Crystal; Case; Functional; Remark; Transition level above valence band of amorphous InGaZnO4 (+2/+1) [eV]
H-decorated O vacancy near the interface of amorphous SiO2 on amorphous InGaZnO4; 3.1 Å into the amorphous InGaZnO4 from interface 2; TASK; "one site in one model; a metastable level in HSE06; the glass itself may hold the carrier; the passivant doesn't stay bonded at the defect; its depth differs with its charge; the same calculation in HSE06 missed its lab check"; 0.67